| Formula | Symmetry | Method | Shear modulus [GPa] | Young modulus [GPa] |
|---|---|---|---|---|
| tetragonal cesium magnesium phosphide (CsMg<sub>4</sub>P<sub>3</sub>) | P4/mmm, #123 | r²SCAN+rVV10 | 24 | 59 |